Calculated properties

When HgZnCdSSe2 (#1) is calculated with DFT (LDA) (remark: doubtful: it includes the strain energy of another functional's geometry), the mixing energy relative to HgZn2SSe2 and HgCd2SSe2 in the Cm structure is 0.667 meV per atom.